First-principles data

Calculations on the SnS2 (110) surface (I-42d) (film thickness 7.6 Å) with RPBE+D3 yield a conduction band minimum below the vacuum level of 4.67 eV. When SnS2 (P-3m1) is measured, the electron affinity is 4.16 eV (single crystal, 300 K, slight surface contamination, possible band bending, XPS and IPES).
With r2SCAN+rVV10, we obtain for the (001) surface of ZrTiO4 (P21) (15.4 Å film) a conduction band minimum below the vacuum level of 1.43 eV.